hafnium tin carbide MAX phase [#194] by DFT (PBE) → density 11.54 g/cm³, mean distance to the nearest neighbour 2.485 Å, lattice constant a 3.341 Å, lattice constant c 14.52 Å, mean distance from the Sn site to its 12 nearest neighbours 3.210 Å; vs experiment: density 11.8 g/cm³, a = 3.32, c = 14.388 Å
Cd3SiTe [#47] by MACE-MPA-0 (machine-learned potential) (remark: doubtful: it relaxed to a cell whose proportions differ from the given one's by over 8%) → volume 26.2 Å³/atom
Ta4RhAl11 [#21] by DFT (LDA) → calculated band gap 0.00 eV
B2NSb [#12] by r2SCAN+rVV10 (remark: doubtful: the cells may differ in a second way, such as a distortion that only some of them made, so their differences needn't come from the stated change) → volume 12.9 Å³/atom